PBEsol+SOC predicts that CsKSe in F-43m has an effective mass of electrons of 0.33 m_e.
GFN1-xTB (tight binding) predicts that Si7C in Cm has a lowest optical-branch frequency at the BZ center (negative for an imaginary mode) of 99.78 cm^-1.
HSE12 gives Al2RuGa3 in R-3m a computed bandgap of 0.00 eV.
r2SCAN predicts that VMo3 in Fm-3m has a density ρ of 9.346 g/cm^3, a nearest-neighbor distance averaged over all atoms of 2.694 Å, an a-axis length of 6.221 Å, a Mo–neighbour distance averaged over the 8 closest atoms of 2.694 Å and a V–neighbour distance averaged over the 8 closest atoms of 2.694 Å.